Computed values

Q: What does GGA-PBEsol give for the band of the Zn-O stretch of O bonded to Al and two Zn (2 modes per cell) at the reacting site after the step O-H* + O-AlCl2* → (O)2AlCl* + HCl (earlier: AlCl3 monomer binds at O-H and loses Cl as HCl) on amorphous InGaZnO4 with 6.9 OH per nm² (1.2 nm² cell) (remark: not checked against measurements; one small patch, and a learned potential made the glass; other bonds also changed, which the equation doesn't show; the product may have lower forms; rough, from few k-points)?
A: The IR band intensity per simulation cell (sum over both field directions parallel to the surface) is 470 km/mol.

Q: What does r²SCAN+rVV10 give for the band of the rock of SiH3 bonded to Ge (2 modes per cell) at the reacting site after the step Si2H6(g) → SiH3* + SiH3* (at the two atoms of one dimer (bare Si and bare Ge)) on otherwise H-covered Si(001)-2×1 (2.4 nm² cell) (remark: not checked against measurements; the product may have lower forms)?
A: The infrared band strength per cell for out-of-plane polarisation is 0.0 km/mol.

Task: estimate the GGA-PBEsol result for the band of the rock of CH2 bonded to C and three Ru (one mode per cell) at the reacting site after the step ZnEt2 → ZnEt* + Et* on bare Ru(0001) (1.0 nm² cell) (remark: not checked against measurements; the product may have lower forms).
Answer: infrared band strength per cell for out-of-plane polarisation 0.0 km/mol

Task: estimate the r²SCAN+rVV10 result for the band of the Si-O stretch of OH bonded to Hf and Si (one mode per cell) at the reacting site after the step O-HfCl(OH)2* + H2O → O-Hf(OH)3* + HCl (earlier: HfCl4 binds at O-H and loses Cl as HCl, then H2O replaces the grafted group's Cl with OH, releasing HCl (twice)) on α-cristobalite SiO2(101) with a single-silanol density of 4.9 nm⁻² (cell area 1.6 nm²) (remark: not checked against measurements; the product may have lower forms).
Answer: infrared band strength per cell for out-of-plane polarisation 31 km/mol

Q: What does r²SCAN+rVV10 give for the band of the rock of NH2 bonded to Hf and Si (mixed with the Si-N stretch of NH2 bonded to Hf and Si; one mode per cell) at the reacting site before the step N-HfCl2(NH2)* + NH3 → N-HfCl(NH2)2* + HCl (earlier: HfCl4 binds at N-H and loses Cl as HCl, then NH3 replaces the grafted group's Cl with NH2, releasing HCl) on β-Si3N4(0001) covered with NH2 (6.0 nm⁻²) and NH (6.0 nm⁻²) (cell area 1.5 nm²) (remark: not checked against measurements)?
A: The infrared band strength per cell for out-of-plane polarisation is 26 km/mol.

Task: estimate the r²SCAN+rVV10 result for the band of the Si-O stretch of OH bonded to Si (mixed with the motion of the slab's own bonds; bend of OH bonded to Si; 2 modes per cell) at the reacting site after the step O-H* + HfCl4 → O-HfCl3* + HCl on Si0.5Ge0.5(100) dimer row with OH on Si and H on Ge in every dimer, alternating side to side (cell area 1.2 nm²) (remark: not checked against measurements; one random arrangement of the alloy; the product may have lower forms).
Answer: infrared band strength per cell for out-of-plane polarisation 0.1 km/mol

Task: estimate the GGA-PBEsol result for the band of the Mo-O stretch of O bonded to Mo (one mode per cell) at the reacting site after the step O-H* + MoO2Cl2 → O-MoO2Cl* + HCl on amorphous HfO2 surface carrying 6.7 × 10¹⁴ OH/cm² (cell area 1.2 nm²) (remark: not checked against measurements; one small patch, and a learned potential made the glass; the product may have lower forms).
Answer: infrared band strength per cell for out-of-plane polarisation 87 km/mol

Q: What does r²SCAN+rVV10 give for the band of the bend of CH bonded to two C and Ru (mixed with the C-C stretch of CH bonded to two C and Ru; umbrella of CH3 bonded to C; the highest in wavenumber of 5 such; 2 modes per cell) at the reacting site after the step O-H* + Ru(EtCp)2 → O-Ru(EtCp)* + EtCpH on α-Al2O3(0001) (hydroxylated, bridging OH: 15.3 nm⁻²) (cell area 1.4 nm²) (remark: not checked against measurements; the product may have lower forms)?
A: The infrared band strength per cell for out-of-plane polarisation is 0.4 km/mol.

Q: What does r²SCAN+rVV10 give for the band of the in-plane vibration of H bonded to three Mo (mixed with the up-and-down vibration of H bonded to three Mo; the higher in wavenumber of 2 such; one mode per cell) at the reacting site before the step OMe* + H* → MeOH (earlier: MeOH dissociates at a bond to H) on bare (110)-oriented Mo (cell area 1.1 nm²) (remark: not checked against measurements)?
A: The infrared band strength per cell for out-of-plane polarisation is 0.3 km/mol.

Task: estimate the r²SCAN+rVV10 result for the band of the Al-O stretch of OH bonded to Al (mixed with the bend of OH bonded to Al; 3 modes per cell) at the reacting site before the step O-H* + Hf(NMe2)4 → O-Hf(NMe2)3* + HNMe2 on AlN(10-10) surface with each top-layer Al capped by one OH and each top-layer N by one H (cell area 0.9 nm²) (remark: not checked against measurements).
Answer: infrared band strength per cell for out-of-plane polarisation 200 km/mol

Q: What does rev-vdW-DF2 give for the band of the twist of CH2 bonded to C and S (mixed with the rock of CH3 bonded to C; the lower in wavenumber of 2 such; one mode per cell) at the reacting site after the step EtSH → SEt* + H* (EtSH dissociates at a bond to H) on bare (0001)-oriented Co (cell area 0.8 nm²) (remark: not checked against measurements; the product may have lower forms)?
A: The infrared band strength per cell for out-of-plane polarisation is 0.2 km/mol.

Q: What does r²SCAN+rVV10 give for the band of the Si-O stretch of O bonded to three La and Si (mixed with the rock of CH3 bonded to Si; skeletal bend at La bonded to six O; the lower in wavenumber of 2 such; one mode per cell) at the reacting site after the step SiMe3(NMe2) → SiMe3* + NMe2* on adsorbate-free hexagonal La2O3(0001) (cell area 1.2 nm²) (remark: not checked against measurements; the product may have lower forms)?
A: The infrared band strength per cell for out-of-plane polarisation is 4.3 km/mol.

Task: estimate the GGA-PBEsol result for the band of the rock of SiH2 bonded to two Si (mixed with the motion of the slab's own bonds; torsion of SiH2 bonded to Si; the lower in wavenumber of 2 such; one mode per cell) at the reacting site after the step Si2H6(g) → Si2H5* + H* (at the two atoms of one dimer (bare Si and bare Si)) on clean Si0.75Ge0.25(001) (2 × 1) (cell area 2.4 nm²) (remark: not checked against measurements; the product may have lower forms; less sure, as it couples to atoms that were held).
Answer: infrared band strength per cell for out-of-plane polarisation 0.1 km/mol

Q: What does GGA-PBEsol give for the band of the antisymmetric C-H stretch of CH2 bonded to C and Ir (one mode per cell) at the reacting site after the step Pt(MeCp)Me3 → C9H15Pt* + H* (Pt(MeCp)Me3 dissociates at a C-H bond of the ring's methyl) on bare (111)-oriented Ir (cell area 1.0 nm²) (remark: not checked against measurements; the product may have lower forms)?
A: The infrared band strength per cell for out-of-plane polarisation is 0.0 km/mol.

Q: What does rev-vdW-DF2 give for the band of the rock of CH3 bonded to N (the highest in wavenumber of 3 such; one mode per cell) at the reacting site after the step Ge-H* + SiMe3(NMe2) → Ge-NMe2* + SiHMe3 on H-terminated Ge(100)-(2×1) (one H per dimer atom) (cell area 1.3 nm²) (remark: not checked against measurements; the product may have lower forms)?
A: The infrared band strength per cell for out-of-plane polarisation is 0.9 km/mol.